{"formula": "BaRhInSn", "sg": "R3m", "xc": "HSE06", "remark": "doubtful: it includes the strain energy of another functional's geometry", "formation enthalpy [eV/atom]": -0.58}